Simulation summary

HfMn6Ge6 [P6/mmm, no. 191] / r2SCAN / formation energy: -0.26 eV atom⁻¹
BaAu3GaS4 [Pnna, no. 52] / r2SCAN / formation energy: -0.83 eV atom⁻¹
Y2PtP2S [P-1] / r2SCAN+rVV10 / formation energy: -1.64 eV atom⁻¹
YC [Cmcm, no. 63] / r2SCAN+rVV10 / formation energy: -0.38 eV atom⁻¹
NdPd2Sb [P21/c, no. 14], treated as non-magnetic / r2SCAN+rVV10 / formation energy: -0.94 eV atom⁻¹
NiPd [P4/nmm, no. 129] / r2SCAN / formation energy: 0.01 eV atom⁻¹
CaTiVCoCu [Cmcm] / r2SCAN / formation energy: -0.04 eV atom⁻¹
Tl2NiGeO5 [P21/m, no. 11] / r2SCAN+U / formation energy: -1.26 eV atom⁻¹